{"compound": "La2FeAl3", "space_group": "No. 166", "method": "optB88-vdW", "N(E) within ~0.2 eV of E_F [states/eV per atom]": 0.872, "electron spin polarization in an energy window around E_F [%]": -27.54, "maximum spin magnetic moment on a single atom [μB]": 2.485}
{"compound": "gallium-II", "space_group": "No. 220", "system": "[110] axis strained uniaxially by -1.5%", "method": "DFT (LDA)", "N(E) within ~0.2 eV of E_F [states/eV per atom]": 0.427}
{"compound": "Ti2Ni", "space_group": "No. 140", "system": "same cell size and shape as Zr2Ni", "method": "r2SCAN+rVV10", "N(E) within ~0.2 eV of E_F [states/eV per atom]": 1.849}
{"compound": "Pd2AuIn", "space_group": "No. 225", "method": "DFT-PBEsol", "N(E) within ~0.2 eV of E_F [states/eV per atom]": 0.396, "⟨v_F⟩ [10⁵ m/s]": 8.739}
{"compound": "HfZrC2", "space_group": "No. 166", "system": "under an applied pressure of 5 GPa", "method": "DFT-PBE", "N(E) within ~0.2 eV of E_F [states/eV per atom]": 0.146}
{"compound": "ZrSnSe4", "system": "2D sheet, under an in-plane biaxial strain of +1.6%", "method": "DFT (LDA)", "N(E) within ~0.2 eV of E_F [states/eV per atom]": 0.214, "strain energy per atom [meV/atom]": 4.629, "average in-plane stress σ_2D (+ tensile, − compressive) [N/m]": 1.132}
{"compound": "PdPt3Te4", "space_group": "No. 8", "system": "+2% biaxial (010) strain at constant perpendicular cell length", "method": "DFT (LDA)", "N(E) within ~0.2 eV of E_F [states/eV per atom]": 0.517, "strain energy per atom [meV/atom]": 8.446, "mean in-plane stress σ_∥ (positive = tensile) [GPa]": 2.850}
{"compound": "TaWS2Te2", "space_group": "No. 8", "system": "[010] axis strained uniaxially by +1%", "method": "rev-vdW-DF2", "N(E) within ~0.2 eV of E_F [states/eV per atom]": 0.688, "strain energy per atom [meV/atom]": 0.941, "uniaxial normal stress (compression negative) [GPa]": 1.480}
{"compound": "GeZn3O4", "space_group": "P4/mmm", "method": "rev-vdW-DF2", "N(E) within ~0.2 eV of E_F [states/eV per atom]": 0.063}
{"compound": "MnFe", "space_group": "No. 221", "method": "WC", "N(E) within ~0.2 eV of E_F [states/eV per atom]": 1.126, "⟨v_F⟩ [10⁵ m/s]": 3.103, "electron spin polarization in an energy window around E_F [%]": 53.90, "maximum spin magnetic moment on a single atom [μB]": 1.623}
{"compound": "Ti3Nb2N5", "space_group": "R-3m", "system": "+2.4% shear strain between [11-20] and [0001]", "method": "DFT (LDA)", "N(E) within ~0.2 eV of E_F [states/eV per atom]": 0.414, "strain energy per atom [meV/atom]": 4.208, "shear component of the stress tensor [GPa]": 5.827}
{"compound": "PdPt3", "space_group": "Pm-3m", "system": "+3.6% shear strain between [110] and [001]", "method": "DFT-r2SCAN", "N(E) within ~0.2 eV of E_F [states/eV per atom]": 1.699, "strain energy per atom [meV/atom]": 4.462, "shear component of the stress tensor [GPa]": 2.652}